Benchmark for arsenopyrite-type RuSbS

Density
- calculated, HSE06: 7.8 g/cm³
- calculated, r²SCAN+rVV10: 7.7 g/cm³
- calculated, r2SCAN: 7.63 g/cm³
- calculated, PBEsol: 7.815 g/cm³
- calculated, PBE: 7.51 g/cm³
- measured: 7.76 g/cm³ (arsenopyrite type, 298 K, X-ray density)